DFT results

low-density non-crystalline InGaZnO4 (mass density 4.75 g/cm³), O atom (bonded to 3 In and 1 Zn at 2.09 to 2.23 Å), pristine, quenched model 5 by HSE06 on r2SCAN geometries (remark: such values missed their lab check; a learned potential made the glass; the sign means little, as η is near 1) => nuclear quadrupole coupling constant C_Q of ¹⁷O 2.13 MHz